Calculated properties

The point defect Sc_In in zinc-blende InAs (charge state q = 0) was studied in DFT-PBEsol, where its Sc-As bond length (4 nearest As atoms) equals 2.62 Å.